Crystal & Space group & Method & Result \\
\hline
orthorhombic Hg$_2$OF$_2$ & No. 63 & HSE06 & calculated smallest direct gap 1.43 eV \\
monoclinic Ba$_2$Mn$_2$As$_2$O & No. 12 & r2SCAN & formation energy from the elements -1.52 eV/atom \\
rhombohedral BaTeO$_3$ & No. 160 & r2SCAN+rVV10 & formation energy from the elements -2.06 eV/atom \\
orthorhombic Th$_2$Pt$_2$In & No. 71 & r2SCAN & formation energy from the elements -1.02 eV/atom \\